Calculated properties

An O atom (neighbours Zn at 1.91 Å (which has 4 O), Zn at 1.95 Å (4 O), In at 2.09 Å (6 O)) in amorphous ternary oxide containing indium and zinc in a mole ratio of 1 to 1 (defect-free, quenched sample 2, 1 eV broadening, energy scale calibrated to ZnO's measured peak) was studied in LAK with a full core hole on r²SCAN geometries (remark: such values missed their lab check; a learned potential made the glass), where its O K-edge XANES onset energy at σ = 0.25 Mb equals 531.16 eV, its O K-edge XAS centroid (528–548 eV) equals 538.40 eV, its O K-edge XAS peak position (1st of 3 peaks) equals 533.3 eV, its O K-edge absorption peak energy (2nd of 3 peaks) equals 537.5 eV and its O K-edge absorption peak energy (3rd of 3 peaks) equals 546.8 eV.
Within PBEsol (partly with r²SCAN force constants) + T-matrix and Boltzmann transport, arsenic substituting for gallium (As_Ga) in corundum-type gallium sesquioxide (charge +2, no free-carrier scattering, 1e20 defects/cm³) (remark: the same calculation in r2SCAN missed its lab check on dopants that give free carriers; the defect's scattering is probably a little low) is found to have a lattice thermal conductivity perpendicular to the c axis at room temperature of 14.2 W m-1 K-1 and a κ_ph(300 K) along c of 14.8 W m-1 K-1.
H₂O₂* → OOH* + H* on Ir(111) was studied in RPBE//rev-vdW-DF2 (remark: further bonds break past the saddle), where its activation energy (E_a) relative to the adsorbed reactant state equals 0.63 eV and its E_a,app (from the gas-phase reactant) equals 0.55 eV.
Within non-spin-polarized r²SCAN+rVV10//rev-vdW-DF2, the reaction Ti(cyclo[CCHCHCHCH])Cl3* → TiCl3* + cyclo[CCHCHCHCH]* on Al3Ti(110) (remark: the same calculation in rev-vdW-DF2 missed its lab check; these minima needn't be the lowest) is found to have a forward energy barrier measured from the nearest reactant-side minimum along the reaction path of 0.702 eV and an E_TS − E(local minimum just after the TS) of 0.018 eV.
Within r²SCAN+rVV10, the reaction B-O + NH3 → B-NH2 + H-O of one molecule with one B-O bond in borosilicate glass with an atomic ratio B:Si = 4:15 (modeled as Si₃₀B₈O₇₂) (at one 1.37 Å bond picked for a low product, with the attacked B bonded to 3 O, and the leaving O to 2 B at an angle of 130° to the bond, with the molecule beside it, before it reacts) (remark: the glass is a bond-switching model) is found to have an attacked-B Bader charge of 2.44 e, a leaving O Bader charge of -1.63 e, a Bader charge of the nitrogen from the molecule of -1.33 e and a net Bader charge on the transferring H of 0.46 e.
An O atom (bonded to 3 In and 1 Zn at 1.95 to 2.26 Å) in amorphous ternary oxide containing indium and zinc in a mole ratio of 1 to 2 (defect-free, quenched sample 1) was studied in HSE06 on r²SCAN geometries (remark: such values missed their lab check; a learned potential made the glass), where its ¹⁷O quadrupolar coupling constant C_Q equals 2.47 MHz.
Within r²SCAN + one-dimensional multiphonon theory with HSE06 coupling, interstitial Cl in diamond cubic Si in Fd-3m (net spin 0 μB at charge +1 and 1 μB at charge 0) (remark: depends on the cell's size; from an extrapolated curve; near or past the s-wave limit, so it only shows fast capture; depends on where the coupling is taken; such values missed their lab check badly, and real capture can be far faster) is found to have an electron-capture cross section of the +1 charge state at room temperature, direct multiphonon process of 3e-13 cm².
Within r²SCAN+rVV10 on rescaled r²SCAN geometries, O trapped at a vacancy of Ta in Ta2N in P-31m (O next to 5 Ta and 2 N) (remark: not checked against measurements) is found to have a ZPE-uncorrected E_bind(O_i–vacancy) with attraction taken as positive of 1.53 eV and a vacancy trap binding energy for the oxygen interstitial (attraction positive, r2SCAN ZPVE included) of 1.53 eV.
An O atom (bonded to 1 In and 2 Ga at 1.87 to 2.09 Å) in amorphous InGaZnO₄ generated with a cooling rate of 270 K/ps (defect-free, quenched sample 4) was studied in r²SCAN (remark: such values missed their lab check; a learned potential made the glass), where its ¹⁷O quadrupolar coupling constant C_Q equals 5.01 MHz and its η_Q equals 0.59.
The reaction SiMe3(NHSiMe3) → hmds* + H* (by N-H scission; SiMe3(NHSiMe3) = hexamethyldisilazane) on Cu(111) (clean surface) (0.88 nm² cell, gas at 10 Pa) was studied in transition-state theory on rev-vdW-DF2//r²SCAN+rVV10 (remark: this method missed its lab check on sticking probabilities; crowded by its periodic images; with estimated vibrations), where its common logarithm of the forward reaction rate coefficient (per second, from the adsorbed state) at 250 °C equals -4.9.
Within r²SCAN+rVV10, isolated Ir atom on a suspended pristine 1H-WS₂ monolayer (at the transition state for passing through) is found to have an energy cost of deforming the sheet of 8.03 eV.
interstitial F at the Σ5 (310)[001] symmetric tilt grain boundary in fluorite CoSi2 (1.12 solute atoms per nm²) was studied in r²SCAN (remark: not checked against measurements; a lower structure may exist), where its E_seg at the most stable site vs. the same site type in bulk CoSi₂ (negative if bound) equals -2.69 eV.
Within r²SCAN, interstitial silver (Agᵢ) in monoclinic hafnium(IV) oxide (charge +3, atom: O with 1 Ag at 1.97 Å and 3 Hf at 2.16 to 2.25 Å, 2.0 Å from the defect) is found to have a ground-state partial charge on oxygen from Bader analysis of -1.13 e and an O Bader charge variation ΔQ with respect to the perfect lattice of 0.16 e.
Within HSE, KAu3Sn3 in Pmmn (r2SCAN structure, axes a < b < c) is found to have a ballistic-limit conductance per cross-sectional area, current crossing the (001) plane of 0.395 ×10¹⁵ S/m², a ballistic-limit conductance per cross-sectional area, current crossing the (100) plane of 0.415 ×10¹⁵ S/m², a ballistic-limit conductance per cross-sectional area, current crossing the (010) plane of 0.329 ×10¹⁵ S/m², a ballistic-limit conductance per cross-sectional area, current crossing the (110) plane of 0.395 ×10¹⁵ S/m², a ballistic-limit conductance per cross-sectional area, current crossing the (101) plane of 0.404 ×10¹⁵ S/m² and a ballistic-limit conductance per cross-sectional area, current crossing the (011) plane of 0.344 ×10¹⁵ S/m².
an α-In2Se3-type monolayer of Ga2S3 at the transition state of uniform reversal with its dipole like the polar form's (the polar form is taken with its fourfold metal below and sixfold above, in an applied vertical field D/ε0, positive upward, atoms held fixed) was studied in r²SCAN+rVV10 (remark: not checked against measurements), where its energy difference from the polar phase in an applied field of -2 V/nm equals 108.61 meV per 5-atom cell, its energy difference from the polar phase in an applied field of -1 V/nm equals 100.48 meV per 5-atom cell, its energy difference from the polar phase in an applied field of -0.4 V/nm equals 95.59 meV per 5-atom cell, its energy difference from the polar phase in an applied field of 0 V/nm equals 92.32 meV per 5-atom cell, its energy difference from the polar phase in an applied field of 0.4 V/nm equals 89.05 meV per 5-atom cell and its energy difference from the polar phase in an applied field of 1 V/nm equals 84.13 meV per 5-atom cell.
A Mo atom (bonded to 2 O and 2 Cl, and to 2 W of the surface) of intact adsorbed MoO2Cl2 on bare W(110) slab (coverage 0.88 per nm²) was studied in r²SCAN on r²SCAN+rVV10 geometries (remark: partly dissociated, with a bond stretched by over 18%; at best metastable, as a reacted form is lower), where its initial-state Bader charge of Mo (no core hole) equals 1.20 e, its Bader charge of Mo with the core hole (hole charge included) equals 0.81 e and its adsorbate's uptake of Bader electrons in response to core ionisation (overstates the charge transfer) equals 1.25.
Al₂O₃ (amorphous, initially bare) after 2-for-1 substitution of F for O at 9.9 O sites per square nanometer (1.11 nm² cell) was studied in r²SCAN+rVV10 (remark: a rebuilt layer, which a real surface needn't reach; one patch of a glass that a learned potential made; the slab may be too thin), where its vacuum potential energy step change from the unmodified surface, relative to the deep-slab potential equals 1.75 eV.
inward diffusion of O at the ferromagnetic Co(0001) surface (2.1 O atoms/nm², from its most stable site up to 2.15 Å deep to that 2.15 to 4.3 Å deep) was studied in BEEF-vdW + harmonic transition-state theory on rescaled rev-vdW-DF2 geometries and vibrations, where its log₁₀(k/s⁻¹) at 200 °C equals -5.2, its log₁₀(k/s⁻¹) at 300 °C equals -2.1 and its log₁₀(k/s⁻¹) at 400 °C equals 0.1.
Within rev-vdW-DF2//r²SCAN+rVV10, the reaction MoO2Br2 → MoOBr2* + O* on clean (001) surface of C54-type TiSi₂ (1.57 nm² cell) (remark: r2SCAN+rVV10 missed its lab check on barriers; a higher saddle may lie on the way; its electronic state is in doubt; other bonds change too; the slab has a lower form) is found to have an apparent activation energy relative to the separated reactants of -5.12 eV.
the gas-phase dissociation Ir(hfac)(CO)2⁻ → Ir(CO)2 + hfac⁻ (hfac: hexafluoroacetylacetonato) was studied in ωB97M-V//ωB97X-D3(BJ) (remark: not checked against measurements), where its 0 K dissociation energy equals 2.57 eV.
W(CO)6 adsorbed on amorphous SiO2 with 4.1 OH per nm² (1.45 nm² cell) was studied in r²SCAN+rVV10 (remark: one patch of a glass that a learned potential made; the slab has a lower form), where its change in the surface-normal dipole moment per cell on adsorption, positive if its positive end is on the vacuum side equals -0.08 e Å, its adsorption-energy ZPE correction equals 0.04 eV and its harmonic adsorption entropy at 250 °C and 1 bar equals -188 J/(mol K).
Within DFT-LDA, a parallel bilayer of H-MoTe2 in AbA AbA stacking (under a vertical pressure of 8 GPa, sites lettered from the bottom, anions in capitals) (remark: not checked against measurements) is found to have an enthalpy relative to AbA BcB stacking of 478.47 meV per unit cell and a van der Waals gap (distance between facing atomic planes) of 3.518 Å.
Within r²SCAN, SiGe:In (F-43m, N_In = 7.3×10²⁰ cm⁻³, 3.12% of Si sites) (ordered alloy, periodic array of neutral dopants, at the undoped r2SCAN lattice) (remark: the same calculation in HSE06 missed its lab check) is found to have a relative change in the optical effective mass due to spin-orbit coupling for the undoped host at the same hole density in the rigid-band approximation of 8 %.
the gas-phase dissociative ionization e⁻ + HfI(NMe2) → HfI + NMe2⁺ + 2 e⁻ was studied in r²SCAN-D4//ωB97X-D3(BJ) (remark: not checked against measurements; a ground state's spin is unsure; the ion is taken intact, though it has a lower isomer), where its reaction threshold energy from thermochemistry at 0 K equals 12.75 eV.